Simulation summary

Crystal; Space group; Case; Theory; Remark; Electron effective mass m* [m_e]
AlPSnS; P3m1; -; LDA (VWN); doubtful; 0.40
RbAgC₂; P4₂/mmc, tetragonal; -; rMGGAC; -; 0.45
Cs₂SCl₂Br₄; I4/mmm, tetragonal; -; HLE16; -; 1.08
Na2LiPSe4; I-4; -; mBJ; -; 0.79
ordered Hf₀.₅Zr₀.₅O₂; Pm, monoclinic; -; HSE06; -; 1.11
ZrMo2O8; C2/m; +1.6% uniaxial strain along [001], other dimensions held; rev-vdW-DF2; -; 1.01
C2H8ClNOPb; P-1; -; r2SCAN+rVV10; -; 3.09
ordered MgS₀.₁₂₅Se₀.₈₇₅; P3m1, trigonal; (0001)-plane biaxial strain: -4.5%, cell clamped out of plane; vdW-DF-C09; -; 0.21